formula	space group	theory	L* (CIELAB colour)	a*	CIELAB yellow-blue coordinate b*	CIELAB chroma C*
Mg5NbRh6	Cmmm, #65	r2SCAN meta-GGA	79	0.00	1	1
ScPd2Ge3	I4/mmm, #139	r2SCAN meta-GGA	82	-1	5	5
Ca2RhPd3Ge4	P-4m2	r2SCAN meta-GGA	83	-2	12	13
Sr2RhPd4Sn3	P-4m2, #115	r2SCAN meta-GGA	80	2	11	11
La5InGa4	P4/mmm, #123	r2SCAN meta-GGA	83	-4	1	4
Gd7Pd3	P6_3mc, #186	r2SCAN meta-GGA	76	3	4	5
ZrAgIn	P-6m2, #187	r2SCAN meta-GGA	76	2	6	7
CaRu2Zn3	P6/mmm	r2SCAN meta-GGA	77	1	3	3
Y5MgCu4	P4/mmm, #123	r2SCAN meta-GGA	75	0.00	8	8
Ta3GeB2	P63/mmc	r2SCAN meta-GGA	77	1	3	4
PtRhSe4	P2/m, #10	r²SCAN+rVV10	76	0.00	-4	4
ScPdZn11	C2/m, #12	r2SCAN meta-GGA	80	5	-1	5
Ac4RhPtBr2	P2/m, #10	r²SCAN+rVV10	64	8	4	9
Hf2PtP2	P6_3/mmc, #194	r2SCAN meta-GGA	76	1	1	1
FeCoAlSi	Pmmm	r2SCAN meta-GGA	73	0.00	4	4
La2Al3	Cmce, #64	r2SCAN meta-GGA	82	-3	3	4
Sc2Rh5CuSi2	P4/mbm, #127	r2SCAN meta-GGA	80	1	9	9
Zr4Bi3	I-43d	r2SCAN meta-GGA	72	1	4	4
CuMn2O6	P-31m, #162	r²SCAN+U+rVV10	58	-2	2	3
ScHfFeIr	F-43m, #216	r2SCAN meta-GGA	75	-1	0.00	1
Sc2MgHg	Fm-3m, #225	r2SCAN meta-GGA	73	2	-1	2
Mg2Au5Ga	Pbam, #55	r2SCAN meta-GGA	91	0.00	2	2
Sr6CaSn3N2	Cmmm, #65	r2SCAN meta-GGA	68	-2	1	2
Ta3Ga	Cmcm, #63	r2SCAN meta-GGA	79	1	5	5